substitutional N on an O site near the amorphous Al₂O₃/amorphous InGa₃Zn₂O₈ interface, at a depth of 0.2 Å in amorphous InGa₃Zn₂O₈ from interface 1, with 1 Al, 1 Ga and 1 Zn nearest neighbors | hybrid DFT (HSE06) (remark: one site in one model; a metastable level; the glass itself may hold the carrier; not converged with the cell's size; this method missed its lab check) | transition level above valence band of amorphous InGa3Zn2O8 (+1/0) 2.17 eV | transition level below conduction band of amorphous InGa3Zn2O8 (+1/0) 0.69 eV | transition level above valence band of amorphous Al2O3 (+1/0) 1.91 eV | transition level below conduction band of amorphous Al2O3 (+1/0) 3.53 eV
an O vacancy with added NH near the interface of amorphous HfO2 on amorphous InGa3Zn2O8, 0.7 Å into the amorphous InGa3Zn2O8 from interface 1 | HISS (remark: one site in one model; the passivant doesn't stay bonded at the defect; the defect moves or rebonds away from this site; includes a wider rearrangement of the stack; the same calculation in HSE06 missed its lab check) | transition level above valence band of amorphous InGa3Zn2O8 (+6/+5) 2.59 eV